First-principles data

We ran r2SCAN+rVV10 on a surface O atom (bonded to 2 Zr, and to Si of the adsorbate; 0.1 Å above the adsorbate-free surface's top heavy atom) beside reacted SiMe3(OMe) (split into C3H9Si (on O) and CH3O (on Zr)) on clean m-ZrO2(-111) (0.75 nm⁻² coverage) (remark: other products may be lower) and found that its smallest bond length d(O–Zr) is 2.16 Å, its largest bonded O–Zr distance is 2.21 Å and its r(O_surf–Si_ads) is 1.65 Å.